r2SCAN+rVV10 gives MnN2Se2 (P-3m1) (+3% biaxial strain in the (0001) plane) a cell volume per atom of 22.3 A^3/atom.